ordered Ba$_2$AuAs$_{0.5}$P$_{0.5}$ (space group No. 10), neutral As vacancy ($\mathrm{V_{As}}$), supercell size: 32 atoms by r2SCAN (remark: doubtful) → total magnetic moment per cell 0.321 μ_B, maximum local spin moment 0.031 μ_B